{"compound": "Ba-Sr-Sn-Bi compound BaSrSn₂Bi", "space_group": "Imm2", "method": "r2SCAN+rVV10", "volume per atom [Å^3/atom]": 36.6}
{"compound": "Cu₃GeSe₃S", "space_group": "Cm", "method": "r2SCAN", "mean Cu Bader volume [Å3]": 14.3, "mean Ge Bader volume [Å3]": 15.8, "mean Se Bader volume [Å3]": 26.7, "mean S Bader volume [Å3]": 23.3}
{"compound": "Ag2PbMnBr8", "space_group": "P2/m", "method": "HSE06", "calculated band gap [eV]": 0.00}
{"compound": "Ca-Pd-Al compound Ca₃Pd₂Al₂", "space_group": "Pbcm", "method": "r2SCAN", "mean Ca Bader volume [Å3]": 15.4, "mean Pd Bader volume [Å3]": 34.5, "mean Al Bader volume [Å3]": 24.1}
{"compound": "Zr-Ti-Ni compound Zr₂TiNi₂", "space_group": "Immm", "method": "r2SCAN", "electric field gradient V_zz at Zr [×10²¹ V/m²]": -2.52, "η_Q(Zr)": 0.60, "Zr quadrupolar coupling magnitude [MHz]": 10.7, "highest ν_NQR(Zr) [MHz]": 3.04, "electric field gradient V_zz at Ti [×10²¹ V/m²]": 3.97, "η_Q(Ti)": 0.36}
{"compound": "Y2Ni3Ga4Al", "space_group": "P-4m2", "method": "r2SCAN", "reflectivity at 450 nm [%]": 44, "reflectivity at 550 nm [%]": 49, "reflectivity at 633 nm [%]": 58, "reflectivity at 650 nm [%]": 60}
{"compound": "Mg-Pd-Au compound MgPdAu₂", "space_group": "P4/mmm", "method": "r2SCAN", "formation energy [eV/atom]": -0.54}
{"compound": "Ca-La-Ir compound Ca₃LaIr₂", "space_group": "C2/m", "method": "r2SCAN", "reflectivity at 450 nm [%]": 45, "reflectivity at 550 nm [%]": 49, "reflectivity at 633 nm [%]": 51, "reflectivity at 650 nm [%]": 51}